1. diffusion of Cl along the Mo(110)–Ti(0001) coincidence boundary, domain matching at 15:14 surface unit cells, 0.4° twist, Ti carrying strains of 1.4% and -0.6%: r2SCAN (remark: this method missed its lab check; an idealized interface; metastable, as the host can rebuild around the defect; the defect probably lies lower away from the interface; not relaxed in its magnetic state; may depend on the cell's width; the interface's composition is only metastable; a lower structure of the clean boundary exists) migration activation energy E$_{m}$ of interstitial(cy) Cl parallel to [$\bar{1}$11] 3.17 eV